Q: What does r2SCAN give for LiMoAsO$_4$F$_2$ (P2$_1$2$_1$2)?
A: The r2SCAN-calculated ε$_{inf}$ is 4.10.

Task: estimate the r2SCAN result for LiRh$_3$Ge$_6$ (P$\bar{3}$m1).
Answer: a* − b* 1.0

Q: What does r2SCAN+rVV10 give for Nd4O5Se (P-3m1)?
A: The heat of formation is -3.50 eV/atom.

Q: What does r2SCAN, with independent particles give for Sc$_4$PtAu$_3$ (Im$\bar{3}$m) (gap: HSE06, wavelength: 248, period: 100, width: 30, height: 150)?
A: The refractive index n of the film at 248 nm is 2.52 and the k$_{film}$(248 nm) is 1.91.